r²SCAN run on Pt3Pd3W2 in #21 finished: calculated energy band gap = 0.00 eV
BLYP run on AlRu4Ti5 in #123 finished: calculated energy band gap = 0.00 eV
AM05 run on β-Nb2C in P-31m, at 3 GPa finished: calculated energy band gap = 0.00 eV [lab value: NbC0.5 (alloy, orthorhombic) at ambient pressure: band gap 0 eV (a metal, no gap)]
HSE06 run on PbCoZrLi in #129 finished: calculated energy band gap = 0.00 eV
HSE06+D3(BJ) run on C18H18Cl2N2O2 in #2, -3% biaxial strain parallel to (010), zero out-of-plane strain finished: calculated energy band gap = 3.62 eV
HSE06 run on ordered Sn0.25Ge0.375Si0.375 in #38 finished: calculated energy band gap = 0.44 eV
LDA run on Mo2S3 in #11, uniaxial [010] strain of +1.5% finished: calculated energy band gap = 0.00 eV
HSE06+D3(BJ) run on C4HN5 in #14, biaxial ε∥ = +0.8%, (010) plane finished: calculated energy band gap = 5.20 eV
LDA run on CaSr2Se3 in #63 finished: calculated energy band gap = 1.86 eV
HSE06+D3 run on ordered In0.125Ga0.875Te0.375Se0.625 in #156, biaxial ε∥ = -1.5%, (0001) plane finished: calculated energy band gap = 0.96 eV
evGW@r²SCAN run on CHN5O3 in #9 finished: calculated energy band gap = 7.86 eV
HLE17 run on CsCoBr3 in Pm-3m (remark: not the ground state) finished: calculated energy band gap = 0.00 eV